{"compound": "cubic Ta3GaC", "space_group": "Pm-3m, No. 221", "method": "r2SCAN", "maximum on-site magnetic moment [μ_B]": 0.16, "magnetization [T]": 0.20, "abs(P(E_F)) [%]": 4, "energy of the lowest non-ferromagnetic order relative to the ferromagnetic state [meV per magnetic atom]": 10}